Calculated properties

## Ti3Rh [Pm-3m], with the lattice vectors of RhAl3
DFT (PBEsol) results
near-Fermi-level density of states (DOS, window half-width ≈ 0.2 eV): 1.700 states/eV per atom
average band velocity magnitude at E_F: 2.842 10⁵ m/s

## Nb4N5 [I4/m], under uniaxial strain of +1.5% in the [100] direction
DFT (PBEsol) results
near-Fermi-level density of states (DOS, window half-width ≈ 0.2 eV): 0.218 states/eV per atom
strain energy: 3.844 meV per atom
σ (uniaxial, tension positive): 7.192 GPa

## NiPtCo2 [I4/mmm], -3% (100) biaxial strain
rMS-RPBEl results
near-Fermi-level density of states (DOS, window half-width ≈ 0.2 eV): 0.778 states/eV per atom
average band velocity magnitude at E_F: 3.860 10⁵ m/s
spin polarization around the Fermi energy: -60.28 %
largest on-site spin moment: 1.980 μB

## AlSn3Ca2 [Cm]
r2SCAN meta-GGA results
near-Fermi-level density of states (DOS, window half-width ≈ 0.2 eV): 0.457 states/eV per atom

## Au3PS4 [P-43m]
LDA+SOC results
near-Fermi-level density of states (DOS, window half-width ≈ 0.2 eV): 0.159 states/eV per atom

## Ni2B (dinickel boride) [I4/mcm]
DFT (PBEsol) results
near-Fermi-level density of states (DOS, window half-width ≈ 0.2 eV): 0.607 states/eV per atom

## MoWSiGe3 [Amm2]
DFT-LDA results
near-Fermi-level density of states (DOS, window half-width ≈ 0.2 eV): 0.206 states/eV per atom

## ordered TaSi0.5Ge0.5 [Amm2]
DFT (PBEsol) results
near-Fermi-level density of states (DOS, window half-width ≈ 0.2 eV): 0.655 states/eV per atom
shear modulus (VRH average): 61.61 GPa
Young's modulus E in the Hill approximation: 166.7 GPa
polarization-averaged intraband plasma energy: 5.199 eV
direction-averaged ρλ: 9.501 10⁻¹⁶ Ω m²
Poisson's ratio (Hill): 0.353